formula, symmetry, case, method, result
(11-20)-oriented MgPb2SSe2 surface, P3m1, slab thickness = 10.2 Å, DFT-LDA, electron affinity (EA) 3.82 eV
Fe2CoNi2, R-3m, -, GGA-PBEsol, magnetization M 1.51 Bohr magnetons per atom